{"compound": "Cs₂Ag₂TiS₄", "space_group": "P4₂/mcm", "method": "r²SCAN+rVV10", "density [g/cm³]": 4.46, "energy above competing phases [meV/atom]": -53, "cohesive energy [eV/atom]": 3.99}